Calculations on Ba4Cu3ReO12 in R-3m with r²SCAN yield a formation energy per atom of -1.92 eV atom⁻¹. Calculations on Ba2ZrSnO6 in Fm-3m with GGA-PBE yield a formation energy per atom of -2.75 eV atom⁻¹. Calculations on ZnNi2Ta in Fm-3m with r²SCAN yield a formation energy per atom of -0.26 eV atom⁻¹. Calculations on RhCuSe4 in P2_1/c with r²SCAN yield a formation energy per atom of -0.34 eV atom⁻¹. With GGA-PBE, we obtain for CoNiBa4N4 in P4/mmm a formation energy per atom of -0.42 eV atom⁻¹. With rev-vdW-DF2, we obtain for Ti2LiCl6 in P-31m a formation energy per atom of -1.81 eV atom⁻¹. Calculations on MnFeO4H in C2/m with r2SCAN+rVV10 yield a formation energy per atom of -1.69 eV atom⁻¹. Calculations on FeRb2O3 in C2/m with r2SCAN+U yield a formation energy per atom of -1.47 eV atom⁻¹. With GGA-PBE, we obtain for Ru6TiZr4As6 in Im-3m a formation energy per atom of -0.70 eV atom⁻¹. With r2SCAN+rVV10, we obtain for cesium chromium tribromide in Cmcm a formation energy per atom of -1.46 eV atom⁻¹. With r²SCAN, we obtain for Al5Mn4Si3 in P4mm a formation energy per atom of -0.25 eV atom⁻¹. Calculations on In2NaRbTe4 in I422 with r²SCAN yield a formation energy per atom of -0.81 eV atom⁻¹. With GGA-PBE, we obtain for Sc2TiNi9 in R-3m a formation energy per atom of -0.35 eV atom⁻¹. Calculations on PdSnF6 in Fm-3m with r²SCAN yield a formation energy per atom of -2.19 eV atom⁻¹. With GGA-PBE, we obtain for hexagonal FeMnGe a formation energy per atom of -0.06 eV atom⁻¹. Calculations on potassium ferrate(V) in Pnma with r2SCAN+U yield a formation energy per atom of -1.52 eV atom⁻¹.